Calculations on orthorhombic SbSeI (antimony selenide iodide) [Pnma] with r²SCAN+rVV10 yield a lowest optical vibration at Γ of 25 cm⁻¹, a highest vibration at Γ, with the longitudinal shift of 223 cm⁻¹ and a mean frequency of the polar vibrations of 42 cm⁻¹.